r²SCAN+U run on trigonal FeCrSeO₆ in P312 finished: net moment = 0.22 μB/atom
r²SCAN+U run on O3-type sodium chromite finished: net moment = 0.00 μB/atom
r²SCAN+rVV10 run on orthorhombic RaThBr₆ in Cmme finished: net moment = 0.00 μB/atom
HSE06 run on tetragonal NaAlTe₂ in I4/mcm finished: calculated band gap = 2.02 eV
r²SCAN+rVV10 run on tetragonal TlBiO₂Br in P4/mmm finished: shear modulus = 22 GPa, Young's modulus = 59 GPa
PBE run on PdGe2 in Pa-3 finished: calculated band gap = 0.00 eV
an independent-particle absorption spectrum with spin-orbit coupling (PBE, with HSE06's shift) run on tetragonal Li₂SrSnS₄ in I4̄2m, gap: HSE06, wavelength: 589, thickness: 500 finished: calculated height of the onset of absorption above the band gap with spin-orbit coupling = 0.37 eV, spread of the onset of absorption between polarisations with spin-orbit coupling = 0.06 eV, absorption coefficient at 589 nm with spin-orbit coupling = 0.00 per μm, limiting solar efficiency of a film 500 nm thick with spin-orbit coupling = 0.0 %, refractive index at 589 nm with spin-orbit coupling = 2.35, birefringence at 589 nm with spin-orbit coupling = 0.055
r²SCAN+rVV10 run on tetragonal YPdBC in P4/nmm finished: density = 6.72 g/cm³, energy above competing phases = 49 meV/atom, cohesive energy = 6.34 eV/atom, states at Fermi level = 0.19 per eV per atom